Simulation summary

Q: What does r²SCAN+rVV10 give for KSc2InSe4 in C2/m?
A: The mass per unit volume is 4.58 g cm⁻³, the energy above the convex hull of competing phases is 13 meV per atom and the cohesive energy E_c is 4.47 eV per atom.

Q: What does r²SCAN+rVV10 give for HgB2O3F in R-3?
A: The mass per unit volume is 5.48 g cm⁻³ and the cohesive energy E_c is 5.45 eV per atom.

Q: What does r2SCAN meta-GGA give for Fe7Co8Sb in Pm-3m, no. 221?
A: The mass per unit volume is 8.53 g cm⁻³, the energy above the convex hull of competing phases is 59 meV per atom, the cohesive energy E_c is 4.71 eV per atom and the DOS(E_F) is 0.40 per eV per atom.

Q: What does r²SCAN+rVV10 give for o-P2O5?
A: The mass per unit volume is 2.74 g cm⁻³ and the cohesive energy E_c is 5.20 eV per atom.
As measured, it has a density of 2.737 g/cm³ (R (orthorhombic), 300 K, pycnometry). As measured, P4O10 (amorphous) has a cohesive energy of 1626.8 kcal/mol (atomization enthalpy at 298 K, thermochemical enthalpies).